{"compound": "(10-1) Sc6GeSe5 surface", "space_group": "C2/m", "method": "r²SCAN", "electron work function [eV]": 3.10}
{"compound": "GaRuO4", "space_group": "P2/c", "system": "(100) surface", "method": "r²SCAN", "remark": "may be polar", "surface energy [J/m2]": 2.02}